{"compound": "(2×2)-O/Ru(0001) with 1/4 ML of O at hcp sites", "system": "reaction HfCl4 → HfCl3* + Cl* at a full inhibitor layer of butanethiol (bound by BuSH → C4H9S* + ½ H2; 5.7 per nm²), lateral cell area 1.76 nm², under 10 Pa of gas", "method": "transition-state theory on r²SCAN+rVV10", "remark": "not checked against measurements; the inhibitors move aside, over an unknown barrier; the product can fall back, so it assumes a further step that takes 1 s; the top may be a constrained point on the way into the layer; with estimated vibrations", "log10 of the net rate per site in s⁻¹, ignoring competing reactions (150 °C)": -26.2, "log10 of the net rate per site in s⁻¹, ignoring competing reactions (250 °C)": -23.7, "log10 of the net rate per site in s⁻¹, ignoring competing reactions (350 °C)": -22.0}
{"compound": "bare Cu(100)", "system": "reaction MoCl5 → MoCl5* (between the inhibitors) at a full inhibitor layer of butanethiol (bound by BuSH → C4H9S* + ½ H2; 5.9 per nm²), less one molecule per cell,, 1.01 nm² cell, gas at 10 Pa", "method": "transition-state theory on r²SCAN+rVV10", "remark": "not checked against measurements; from a constrained structure, not a true saddle; the adsorbed precursor is ionized, so this holds only at about one per cell; the inhibitors move aside, over an unknown barrier; the product can fall back, so it assumes a further step that takes 1 s; the reference layer relaxed to a lower form; the top may be a constrained point on the way into the layer; with estimated vibrations", "log10 of the net rate per site in s⁻¹, ignoring competing reactions (250 °C)": 4.1, "log10 of the net rate per site in s⁻¹, ignoring competing reactions (400 °C)": 4.1, "log10 of the net rate per site in s⁻¹, ignoring competing reactions (550 °C)": 3.0}
{"compound": "amorphous InGaZnO4 with 6.9 OH/nm²", "system": "reaction O-H* + RuCp2 → O-Ru(C5H5)* + CpH (RuCp2 = bis(cyclopentadienyl)ruthenium), lateral cell area 1.16 nm², under 10 Pa of gas", "method": "transition-state theory on r²SCAN+rVV10", "remark": "this method missed its lab check on sticking probabilities; one patch of a glass that a learned potential made; the product can fall back, so it assumes a further step that takes 1 s; the slab has a lower form; with estimated vibrations", "log10 of the net rate per site in s⁻¹, ignoring competing reactions (150 °C)": -15.4, "log10 of the net rate per site in s⁻¹, ignoring competing reactions (250 °C)": -12.0, "log10 of the net rate per site in s⁻¹, ignoring competing reactions (350 °C)": -9.3, "log10 of the net rate per site in s⁻¹, ignoring competing reactions (450 °C)": -7.6}
{"compound": "SiOCH model surface of methylated a-SiO2 (2.8 Si-CH3/nm², 1.4 OH/nm²)", "system": "reaction Ru(tmm)(CO)3 → Ru(tmm)(CO)2* + CO (Ru(tmm)(CO)3 = tricarbonyl(trimethylenemethane)ruthenium) at a full inhibitor layer of (tert-butyl)(dimethylamino)dimethylsilane (bound by SiMe2(tBu)(NMe2) + H* → SiC6H15* + C2H7N; 0.7 per nm²), lateral cell area 1.45 nm², under 10 Pa of gas", "method": "transition-state theory on optB88-vdW//r²SCAN+rVV10", "remark": "not checked against measurements; a spectator ligand has slipped on or left its metal; from a constrained structure, not a true saddle; one patch of a glass that a learned potential made; the constraint may raise the top; the slab may have a lower form; the true top may be higher; with estimated vibrations", "log10 of the net rate per site in s⁻¹, ignoring competing reactions (150 °C)": -18.7, "log10 of the net rate per site in s⁻¹, ignoring competing reactions (250 °C)": -15.2, "log10 of the net rate per site in s⁻¹, ignoring competing reactions (350 °C)": -12.9}
{"compound": "clean (110) surface of tungsten", "system": "reaction [C6H6N]* + MoF6 → F* + [C6H6N]MoF5* at a full inhibitor layer of aniline (bound by aniline → C6H6N* + ½ H2; 2.7 per nm²), lateral cell area 1.48 nm², under 10 Pa of gas", "method": "transition-state theory on r²SCAN+rVV10", "remark": "not checked against measurements; an unconfirmed saddle; the product can fall back, so it assumes a further step that takes 1 s; with estimated vibrations", "log10 of the net rate per site in s⁻¹, ignoring competing reactions (250 °C)": -4.1, "log10 of the net rate per site in s⁻¹, ignoring competing reactions (400 °C)": -3.2, "log10 of the net rate per site in s⁻¹, ignoring competing reactions (550 °C)": -2.6}
{"compound": "Si(110) covered by a monolayer of hydrogen (one atom bound to each uppermost Si)", "system": "reaction Si-H* + Ge2H6 → Si-GeH2(GeH3)* + H2, lateral cell area 1.25 nm², under 10 Pa of gas", "method": "transition-state theory on ωB97M-V//r²SCAN+rVV10", "remark": "r2SCAN+rVV10 missed its lab check on sticking probabilities; a lower path may exist; with estimated vibrations", "log10 of the net rate per site in s⁻¹, ignoring competing reactions (150 °C)": -30.3, "log10 of the net rate per site in s⁻¹, ignoring competing reactions (250 °C)": -24.3, "log10 of the net rate per site in s⁻¹, ignoring competing reactions (350 °C)": -20.1, "log10 of the net rate per site in s⁻¹, ignoring competing reactions (450 °C)": -17.1}
{"compound": "aminated m-HfO2(001) with 3.8 bridging NH2/nm² and 3.8 bridging OH/nm²", "system": "reaction O-H* + MoF6 → O-MoF5* + HF, lateral cell area 1.06 nm², under 10 Pa of gas", "method": "transition-state theory on HSE06-D3(BJ)//r²SCAN+rVV10", "remark": "r2SCAN+rVV10 missed its lab check on sticking probabilities; a lower path may exist; includes a surface proton's move; the slab has a lower form", "log10 of the net rate per site in s⁻¹, ignoring competing reactions (150 °C)": 3.4, "log10 of the net rate per site in s⁻¹, ignoring competing reactions (250 °C)": 3.5, "log10 of the net rate per site in s⁻¹, ignoring competing reactions (350 °C)": 2.9, "log10 of the net rate per site in s⁻¹, ignoring competing reactions (450 °C)": 2.5}
{"compound": "amorphous Al2O3 with 7.2 OH/nm²", "system": "reaction [C2H3O2]* + MoO2(acac)2 → acac* + [C2H3O2]MoO2(acac)* (MoO2(acac)2 = bis(acetylacetonato)dioxomolybdenum) at a full inhibitor layer of acetic acid (bound by AcOH + OH* → C2H3O2* + H2O; 5.4 per nm²), less one molecule per cell,, lateral cell area 1.11 nm², under 10 Pa of gas", "method": "transition-state theory on HSE06-D3(BJ)//r²SCAN+rVV10", "remark": "not checked against measurements; from a constrained structure, not a true saddle; one patch of a glass that a learned potential made; the product can fall back, so it assumes a further step that takes 1 s; the reference layer relaxed to a lower form; the slab has a lower form; with estimated vibrations", "log10 of the net rate per site in s⁻¹, ignoring competing reactions (150 °C)": -23.7, "log10 of the net rate per site in s⁻¹, ignoring competing reactions (250 °C)": -22.5, "log10 of the net rate per site in s⁻¹, ignoring competing reactions (350 °C)": -21.7}
{"compound": "NH2/NH-terminated amorphous Si3N4 (4.3 NH2/nm², 4.3 NH/nm²)", "system": "reaction N-H* + Hf(NMe2)4 → N-Hf(NMe2)3* + HNMe2 (Hf(NMe2)4 = tetrakis(dimethylamido)hafnium) at a full inhibitor layer of phenol (bound by phenol → C6H5O* + H*; 1.7 per nm²), less one molecule per cell,, lateral cell area 1.16 nm², under 10 Pa of gas", "method": "transition-state theory on rev-vdW-DF2//r²SCAN+rVV10", "remark": "not checked against measurements; its edge-sharing tetrahedra may be unusually reactive; one patch of a glass that a learned potential made; the slab has a lower form; with estimated vibrations", "log10 of the net rate per site in s⁻¹, ignoring competing reactions (150 °C)": 0.3, "log10 of the net rate per site in s⁻¹, ignoring competing reactions (250 °C)": -0.9, "log10 of the net rate per site in s⁻¹, ignoring competing reactions (350 °C)": -1.7}
{"compound": "GaN(0001), with OH on three in four of the top Ga atoms and H2O on the rest", "system": "reaction O-H* + MoO2Cl2 → O-MoOCl2(OH)*, 1.05 nm² cell, gas at 10 Pa", "method": "transition-state theory on ωB97M-V//r²SCAN+rVV10", "remark": "r2SCAN+rVV10 missed its lab check on sticking probabilities; includes a rearrangement of the surface; other bonds change too; the polar slab has an unscreened field; the product can fall back, so it assumes a further step that takes 1 s; the slab has a lower form; with estimated vibrations", "log10 of the net rate per site in s⁻¹, ignoring competing reactions (150 °C)": -7.3, "log10 of the net rate per site in s⁻¹, ignoring competing reactions (250 °C)": -7.8, "log10 of the net rate per site in s⁻¹, ignoring competing reactions (350 °C)": -9.1, "log10 of the net rate per site in s⁻¹, ignoring competing reactions (450 °C)": -10.1}
{"compound": "clean (110) surface of molybdenum", "system": "reaction [C4H9S]* + MoF6 → F* + [C4H9S]MoF5* at a full inhibitor layer of butanethiol (bound by BuSH → C4H9S* + ½ H2; 5.9 per nm²), lateral cell area 1.54 nm², under 10 Pa of gas", "method": "transition-state theory on r²SCAN+rVV10", "remark": "not checked against measurements; each molecule is taken to wait as the bound ion; from a constrained structure, not a true saddle; the adsorbed precursor is ionized, so this holds only at about one per cell; the product can fall back, so it assumes a further step that takes 1 s; the top may be a constrained point on the way into the layer; with estimated vibrations", "log10 of the net rate per site in s⁻¹, ignoring competing reactions (250 °C)": -4.2, "log10 of the net rate per site in s⁻¹, ignoring competing reactions (400 °C)": -1.5, "log10 of the net rate per site in s⁻¹, ignoring competing reactions (550 °C)": -3.0}
{"compound": "clean TiN(100) surface", "system": "reaction C2F3O2* + H2 → CF3COOH + H* at a full inhibitor layer of CF3COOH (bound by CF3COOH → C2O2F3* + ½ H2; 5.6 per nm²), lateral cell area 1.78 nm², under 10 Pa of gas", "method": "transition-state theory on optB88-vdW//r²SCAN+rVV10", "remark": "r2SCAN+rVV10 missed its lab check on layers' densities and losses; a higher saddle may lie on the way; the loss may only thin the layer", "log10 of the net rate per site in s⁻¹, ignoring competing reactions (150 °C)": -26.5, "log10 of the net rate per site in s⁻¹, ignoring competing reactions (250 °C)": -19.7, "log10 of the net rate per site in s⁻¹, ignoring competing reactions (350 °C)": -15.2, "log10 of the net rate per site in s⁻¹, ignoring competing reactions (450 °C)": -11.9}